Calculated properties

InGaSe2 (R3m), at 2 GPa by r2SCAN+D3(BJ) => average volume per atom 25.3 Å3/atom
In₅Bi₃ (I4/mcm, No. 140), -1% [110] uniaxial strain by DFT (LDA) => mean density of states in a window of roughly ±0.4 eV centred on EF 0.483 states/eV per atom, total energy per atom referenced to zero strain 0.477 meV/atom, applied uniaxial stress (σ > 0 for tension) -0.502 GPa
Hf2CoNi2Si4 (Imm2), at 6 GPa by DFT-PBE => theoretical band-gap energy 0.00 eV
ZnFePBr, 2D sheet by DFT-PBEsol (remark: not the ground state) => mean nearest-neighbor separation 2.369 angstrom, separation of the outermost nuclei along the surface normal 3.274 angstrom, a 3.454 angstrom, b 3.912 angstrom, mean distance between the zinc site and the 8 closest atoms 2.553 angstrom
Li₃CrS₄ (P4̄3m, No. 215) by DFT-PBEsol => a 5.851 angstrom, density 1.666 g/cc, mean nearest-neighbor separation 2.231 angstrom
Li₂CuIn (Fm3̄m, No. 225) by DFT-r2SCAN => mean density of states in a window of roughly ±0.2 eV centred on EF 0.291 states/eV per atom, average vF 11.05 10⁵ m/s
anti-K2NiF4-type Ba₄Sb₂O by DFT-PBEsol => theoretical direct band gap 0.604 eV
GeSi3O8 (P-4m2) by WC => theoretical direct band gap 4.711 eV
Ru4SiGe3 (R3) by DFT-PBEsol => average volume per atom 13.8 Å3/atom
Ba₂BiTaO₆ (P4/mmm, No. 123) by DFT-PBE => a 4.326 angstrom, c 8.714 angstrom, density 7.746 g/cc, mean nearest-neighbor separation 2.271 angstrom
ZrSn₃O₈ (I4̄2m, No. 121) by DFT-PBEsol (remark: doubtful) => mean distance between the tin site and the 4 closest atoms 2.025 angstrom
α-CsPbI₃ (Pm3̄m, No. 221), at 1 GPa by DFT-PBEsol => theoretical band-gap energy 1.02 eV
Li₂KInF₆ (Fm3̄m, No. 225) by DFT-r2SCAN => density 2.582 g/cc, mean nearest-neighbor separation 2.323 angstrom, a 8.983 angstrom, mean distance between the lithium site and the 12 closest atoms 3.181 angstrom
Sc₄In₃N₇ (R3̄m, No. 166), ordered R3̄m structure with 29% unlike-atom pairs by vdW-DF => average volume per atom 12.6 Å3/atom
rock salt ZrN, +1% [111] uniaxial strain by PET-OMat-S (machine-learned potential) (remark: without LO-TO splitting) => highest-frequency Γ mode without LO–TO splitting 460 cm^-1
InSbS₃, 2D sheet by DFT-PBEsol => theoretical direct band gap 1.435 eV